r²SCAN+rVV10 on rev-vdW-DF2 geometries predicts that an ordered monolayer of the carboxylic acid C12H24O2 (R-COOH → RCOO* + H*, R = undecyl, H* on a surface anion) on clean (10-10) facet of AlN (remark: not checked against measurements; a small difference, which magnifies errors) has an energy change per molecule added on taking the packing density from 2.59 to 3.24 per nm² (negative if energy is released) of -5.8 eV and an energy change per molecule added on taking the packing density from 3.24 to 4.32 per nm² (negative if energy is released) of -3.1 eV. optB88-vdW on rev-vdW-DF2 geometries gives an ordered monolayer of the aminosilane C15H36N2Si (O-H* + R-SiMe2(NMe2) → O-SiMe2R* + HNMe2, R = 11-aminoundecyl) on 4H-SiC(0001) slab whose top Si atoms each carry one OH (remark: not checked against measurements; on the hexagonally stacked one of this polytype's two terraces; a small difference, which magnifies errors) an energy change per molecule added on taking the packing density from 2.04 to 2.44 per nm² (negative if energy is released) of -0.1 eV and an energy change per molecule added on taking the packing density from 2.44 to 3.05 per nm² (negative if energy is released) of -1.8 eV.